When the gas-phase reaction Nb(CH3)3Cl2 → Nb(CH3)Cl2 + C2H6 is calculated with rev-vdW-DF2//PBE0-D3(BJ) (remark: not checked against measurements), the reaction enthalpy at 298 K is 111.5 kJ/mol.